- alpha-quartz SiO2, Sn-C pair (Sn_{Si}–C_{O}), charge -1, spin 1/2, about C1 symmetry, nucleus: O with 2 Si at 1.60 to 1.61 Å, 3.22 Å from the atom with the most spin: HSE06 principal component of A(¹⁷O) with the smallest absolute value -3.47 MHz, ¹⁷O principal hyperfine coupling constant (middle by magnitude) -3.51 MHz, ¹⁷O HFC principal value A_ii (greatest in magnitude) -6.56 MHz, core spin-polarisation contribution to A_iso(¹⁷O) 0.55 MHz
- intermediate formed when SiH4 oxidatively adds to RhCl(CO) in the gas phase to afford RhH(SiH3)Cl(CO), triplet, with both the old and the new bonds, off the path: PBE0-D3(BJ)//ωB97X-D3(BJ) (remark: not checked against measurements) enthalpy at 298 K with respect to the infinitely separated reactants -58.5 kJ/mol
- atomic F adsorbed on bare GaP(110), coverage 0.80 per nm²: HSE06-D3//r2SCAN+rVV10 (remark: the same calculation in r2SCAN+rVV10 missed its lab check) adsorption energy, negative when adsorption is favourable -3.41 eV, E_ads (vs. ½ F2) -2.63 eV
- one Ne atom on free-standing pristine graphene, at the transition state for passing through: r2SCAN+rVV10 (remark: bonds of the sheet break open) net magnetic moment 0.00 μB, size of the largest atomic moment that opposes the main one (in its PAW sphere) 0.28 μB, size of the largest atomic moment (in its PAW sphere) 0.28 μB